Calculated properties

At the HSE06+D3(BJ) level, monoclinic SeOI2 (#14) (at a pressure of 1 GPa) shows a calculated smallest direct gap of 1.887 eV and a hole mass (harmonic mean over directions) of 1.006 m_e.